Crystal & Space group & Method & Remark & Effective mass m* of electrons along the axis of largest mass from the HSE06 hybrid functional [m0] \\
\hline
La4AgO7 & C2/m & hybrid DFT (HSE06) & or more, without spin-orbit coupling & 50 \\
Ti$_{2}$Ba$_{3}$O$_{7}$ & I4/mmm, tetragonal & hybrid DFT (HSE06) & or more & 50 \\